DFT results

transition-state theory on r2SCAN+rVV10 run on amorphous SiO2 with 4.1 OH per nm², etch step (*O)3Si(OH) + HF(g) + NH3(g) → (*O)2SiF(OH) + *OH + NH3(g) (HF breaking the Si-O back bond, with NH3 as the proton's relay), at a site where one Si atom starts bonded to O at 1.59, O at 1.61, O at 1.64, O at 1.65 Å, 1.45 nm² cell (remark: this method missed its lab check on barriers; one patch of a glass that a learned potential made; one site of one small amorphous model; the surface is metastable, as it has a lower form) finished: log10 of the first-order rate constant in s⁻¹ for reaction of the adsorbed reactant at 25 °C = -1.5, log10 of the first-order rate constant in s⁻¹ for reaction of the adsorbed reactant at 250 °C = 4.5, log10 of the first-order rate constant in s⁻¹ for reaction of the adsorbed reactant at 600 °C = 7.7
transition-state theory on rev-vdW-DF2//r2SCAN+rVV10 run on otherwise bare Ge(001)-(2×1), reaction PH* → P* + H* (decomposition of an adsorbed fragment; the group's H moves to a surface Ge atom that is two bonds from its site) bridging the two atoms of one dimer (Ge and Ge), 2.56 nm² surface cell (remark: r2SCAN+rVV10 missed its lab check on barriers; other bonds change too; the surface rearranged as it relaxed) finished: common logarithm of the reaction rate constant over the barrier (s⁻¹) at T = 300 °C = 4.4, common logarithm of the reaction rate constant over the barrier (s⁻¹) at T = 400 °C = 5.7, common logarithm of the reaction rate constant over the barrier (s⁻¹) at T = 500 °C = 6.6
transition-state theory on HSE06-D3(BJ)//r2SCAN+rVV10 with a ωB97M-V cluster correction run on Si(100)-(2×1) with a monolayer of hydrogen (one H on every dimerized Si), reaction Si-H* + AlEt3 → Si-Et* + AlHEt2 (ligand's swap with surface hydrogen), 1.18 nm² supercell (remark: not checked against measurements) finished: log10 of the first-order rate constant in s⁻¹ for barrier crossing from the adsorbed state at 100 °C = -3.2, log10 of the first-order rate constant in s⁻¹ for barrier crossing from the adsorbed state at 200 °C = -0.1, log10 of the first-order rate constant in s⁻¹ for barrier crossing from the adsorbed state at 300 °C = 1.9, log10 of the first-order rate constant in s⁻¹ for barrier crossing from the adsorbed state at 400 °C = 3.3
transition-state theory on r2SCAN+rVV10 run on β-Si3N4(0001) with 6.0 Si-H and 6.0 NH per 100 Å², etch step (*N)2(*NH)SiH + HF(g) + NH3(g) → (*N)(*NH)SiHF + *NH + NH3(g) (HF breaking the Si-N back bond (to *N), with NH3 as the proton's relay), 1.50 nm² surface cell (remark: this method missed its lab check on barriers) finished: base-10 logarithm of the first-order rate constant in s⁻¹ for reaction of the adsorbed reactant at 25 °C = -6.7, base-10 logarithm of the first-order rate constant in s⁻¹ for reaction of the adsorbed reactant at 250 °C = 0.8, base-10 logarithm of the first-order rate constant in s⁻¹ for reaction of the adsorbed reactant at 600 °C = 4.7